Simulation summary

According to LAK on r²SCAN geometries, an In atom (bonded to 5 O; 3.31 Å from the defect) at interstitial H (charge -1; as a hydroxyl; nearest metals Zn at 2.4 Å, Zn at 2.6 Å, In at 2.8 Å, Zn at 3.2 Å and In at 3.3 Å) in low-density amorphous InGaZnO4 (5.53 g/cm³) (remark: such values missed their lab check, which had only other elements; a learned potential made the glass; metals trap two of the electrons, and in HSE06 such forms are almost never as stable as charge +1) has a ¹¹⁵In quadrupole coupling C_Q (eQV_zz/h) of -168 MHz.